First-principles data

crystal & space group & system & method & calculated smallest direct gap [eV] & measured \\
\hline
hexagonal lutetium(III) oxide & - & - & HSE06@PBE & 5.814 & Lu2O3 (cubic, Ia-3): band gap 5.8 eV \\
cubic rubidium trifluorocadmate & Pm-3m & strained +0.75% in shear between [001] and [110] & TPSS & 5.129 & - \\